Computed values

When PbHgSeTe [P2/m] is calculated with LDA, the mean density of states in a window of roughly ±0.2 eV centred on EF is 0.283 states/eV per atom.
We ran PBEsol on Cu8Ge [I4/mmm, No. 139] (at 10 gigapascals) and found that its volume is 11.2 Å³ per atom.
When tetragonal CaTiO3 [I4/mcm] (+1.5% uniaxial strain along [110], other dimensions held) is calculated with HSE06, the mean distance to the closest neighbouring atom is 2.044 Å, the shortest Ca nearest-neighbour distance is 2.443 Å and the maximum first-shell bond length around calcium is 2.699 Å.
We ran r²SCAN on Ba4TiRu3O12 [R-3m, No. 166] (at 7.5 gigapascals) and found that its net magnetic moment μ is 0.20 μ_B/atom.
When La2OSeF2 [R-3m, No. 166] (at 4 gigapascals) is calculated with r²SCAN, the electron band mass is 1.39 mₑ.
When AgNi8In3 [R3m, No. 160] is calculated with r2SCAN-L, the mean density of states in a window of roughly ±0.4 eV centred on EF is 1.086 states/eV per atom.
We ran N12-SX on CuSnSb2 [I-42d, No. 122] (at 4.5 gigapascals) and found that its mean density of states in a window of roughly ±0.2 eV centred on EF is 0.425 states/eV per atom.
We ran PBEsol on YSeS [Cm] and found that its shear sound speed (polycrystalline) is 2.371 km s⁻¹ and its θD from elastic constants is 275.0 K.
We ran HSE06+D3(BJ) on NaHSe [C2/m] (remark: doubtful) and found that its hole conductivity effective mass (directional harmonic mean) is 1.271 mₑ.
We ran r2SCAN+D3(BJ) on Hf2TaS5Te [P3m1, No. 156] (+0.8% equibiaxial strain in (0001)) and found that its relative change in the (0001) interplanar spacing is -0.411 %.
We ran PBEsol on CoNiCuAl [P4mm] and found that its volume is 11.5 Å³ per atom.
We ran r²SCAN on SnTeSe [Pmn2_1, No. 31] and found that its E_form is -0.14 eV per atom.
We ran r2SCAN-L on L12 Cu3Ag [Pm-3m] and found that its mean density of states in a window of roughly ±0.2 eV centred on EF is 0.311 states/eV per atom.
When Cu2HgSnS2Se2 [Ama2, No. 40] is calculated with r²SCAN, the E − E(Fmm2 ordering) is 17.70 meV atom⁻¹.
We ran revTPSS on HfSnPt2Se8 [P2/m, No. 10] and found that its electron band mass is 0.34 mₑ.
When SiSn [P63mc] is calculated with MACE-MPA-0 (machine-learned potential), the modulus of rigidity (Hill average) is 26.74 GPa, the Young's modulus E in the Hill approximation is 70.71 GPa, the elastic tensor component C11 is 101.1 GPa, the elastic tensor component C12 is 52.42 GPa, the elastic tensor component C13 is 42.82 GPa and the elastic tensor component C33 is 117.7 GPa.
When BiAsSe2Te [R-3m, No. 166] is calculated with r2SCAN+D3(BJ), the volume is 27.4 Å³ per atom.
When HfZrAl [P6_3/mmc, No. 194] is calculated with PBEsol, the mean density of states in a window of roughly ±0.2 eV centred on EF is 0.944 states/eV per atom, the modulus of rigidity (Hill average) is 60.05 GPa, the Young's modulus E in the Hill approximation is 153.3 GPa, the elastic tensor component C11 is 197.9 GPa, the elastic tensor component C12 is 96.17 GPa and the elastic tensor component C13 is 60.82 GPa.
When NaCaPbNbO6 [F-43m, No. 216] is calculated with HSE06, the E_form is -2.08 eV per atom.
We ran r²SCAN on HgZn3S3Te [R3m, No. 160] (-1.6% equibiaxial strain in (0001)) and found that its volume is 22.5 Å³ per atom.
We ran r2SCAN+rVV10 on Sr2Pt3AuSn4 [P-4m2, No. 115] (remark: doubtful: it includes the strain energy of another functional's geometry) and found that its E_form is -0.82 eV per atom.
When Li2AgAsSeS3 [Cm, No. 8] is calculated with PBEsol, the cell parameter a is 8.006 Å, the b-axis length is 7.908 Å, the cell parameter along the c axis is 6.665 Å, the ρ is 3.637 g/cc, the mean distance to the closest neighbouring atom is 2.305 Å and the β (conventional cell) is 126.4 deg.
We ran vdW-DF-C09 on LiCd2GaSe4 [I-42m, No. 121] and found that its calculated smallest valence-to-conduction band gap at the same k-point is 1.385 eV.
When MnCuCoAl [F-43m, No. 216] is calculated with r²SCAN, the mean density of states in a window of roughly ±0.2 eV centred on EF is 0.451 states/eV per atom, the ⟨vF⟩ is 5.583 10⁵ m/s, the degree of spin polarisation around EF is -28.79 %, the modulus of rigidity (Hill average) is 72.59 GPa, the Young's modulus E in the Hill approximation is 184.4 GPa and the elastic tensor component C11 is 173.7 GPa.
When Ni5Cu [P-6m2, No. 187] is calculated with HISS, the calculated energy band gap is 0.00 eV.
We ran r²SCAN on Cu2CdSiS4 [Pmn2_1, No. 31] (at 7.5 gigapascals) and found that its median of the optical transition energies is 6.047 eV.
We ran PBEsol+SOC on UMn2Sn2 [I4/mmm, No. 139] (remark: not the ground state; doubtful: the average over energy may be far from the value at the Fermi level itself, and can even change the other way) and found that its mean density of states in a window of roughly ±0.2 eV centred on EF is 1.798 states/eV per atom.
When Co3Zn4 [R-3m] (on the lattice of Ir3Zn4) is calculated with r²SCAN (remark: doubtful: a control may not isolate what it is meant to, or may not be quite as described), the mean density of states in a window of roughly ±0.2 eV centred on EF is 0.648 states/eV per atom, the degree of spin polarisation around EF is -52.19 %, the elastic tensor component C11 is 90.55 GPa, the elastic tensor component C12 is 55.00 GPa, the elastic tensor component C13 is 2.09 GPa and the elastic tensor component C33 is 108.2 GPa.
When Sr2Co2As3 [C2/m, No. 12] is calculated with PBE, the volume is 21.9 Å³ per atom.
We ran HSE06 on Ba2OTe [P4/nmm, No. 129] (-3% biaxial strain parallel to (001), zero out-of-plane strain) and found that its calculated energy band gap is 2.54 eV. As measured, unstrained Ba2OTe (P4/nmm) has an optical gap of 3.0 eV (approximate value).
When MoSiO2 [P3m1, No. 156] (at 4 gigapascals) is calculated with LDA, the mean density of states in a window of roughly ±0.2 eV centred on EF is 0.303 states/eV per atom and the ⟨vF⟩ is 5.727 10⁵ m/s.
We ran rev-vdW-DF2 on NbF5 [P4/n] (at 3 GPa) and found that its calculated energy band gap is 4.78 eV.